According to DFT (r2SCAN), O-doped Si (Fd-3m, 7.7×10²⁰ cm⁻³, 1.56 at.% substitutional O) (periodic array of neutral dopants, at the undoped r2SCAN lattice, lowest competing form, site symmetry 3m) (remark: not checked against measurements) has an energy relative to the preferred form with site symmetry mm2 of 0.42 eV, a mean nearest-neighbour distance of oxygen of 2.214 Å, a shortest O nearest-neighbor distance of 1.924 Å, a length of the longest bond between oxygen and its nearest neighbours of 3.083 Å and an off-centre displacement of oxygen of 0.73 Å.